DFT results

Crystal  Symmetry  Case  Theory  Energy relative to the R-3 ordering with 25% unlike pairs [meV atom⁻¹]
zinc metatitanate (ZnTiO3)  R-3  R-3 ordered phase, 38% dissimilar pairs  rigid-ion Morse (force field)  52.81